With SevenNet-l3i5 (machine-learned potential), we obtain for Ba3Ga4Ge2 (C2/m) (remark: without LO-TO splitting) a highest Γ-point phonon frequency of 182 cm-1.
With PET-OMat-S (machine-learned potential), we obtain for MgNbRuAl (F-43m) (remark: without LO-TO splitting) a highest Γ-point phonon frequency of 350 cm-1.
Calculations on CrCoPd6 (P4/mmm) with PET-OMat-S (machine-learned potential) (remark: not the ground state; without LO-TO splitting) yield a highest Γ-point phonon frequency of 215 cm-1.
Calculations on Pb2LaNbO6 (C2/m) with MACE-MPA-0 (machine-learned potential) (remark: without LO-TO splitting) yield a highest Γ-point phonon frequency of 696 cm-1.
Calculations on Pb2HfNbO6 (Fm-3m) with DFT-PBEsol (remark: without LO-TO splitting) yield a highest Γ-point phonon frequency of 796 cm-1.
Calculations on Cd2Hg6S5Se3 (P3m1) with PET-OMat-S+D3(BJ) (machine-learned potential) (remark: without LO-TO splitting) yield a highest Γ-point phonon frequency of 281 cm-1.
Calculations on InGa2Al3N6 (P3m1) with DFT-PBEsol (remark: without LO-TO splitting) yield a highest Γ-point phonon frequency of 824 cm-1.
Calculations on Al2Si2O7 (Fd-3m) with DFT-PBEsol (remark: without LO-TO splitting) yield a highest Γ-point phonon frequency of 967 cm-1.